Task: estimate the r2SCAN molecular dynamics result for the recoil ejection of Au from the surface of adsorbate-free Au(100) (kick along the outward normal to the Au atom, which has 8 Au-Au bonds to the surface and is outermost, 1.35 nm² cell at 0 K, one trajectory after a recoil of 4.465 eV).
Answer: out-of-plane kinetic energy of the gold atom at 262.35 fs 0.49 eV and out-of-plane kinetic energy of the gold atom at 346.35 fs 0.30 eV